ordered ZnSe0.125Te0.875 [#8] was studied in r2SCAN+SOC, where its calculated largest energy gap near the Fermi level equals 1.258 eV and its calculated HOMO-LUMO gap equals 1.258 eV.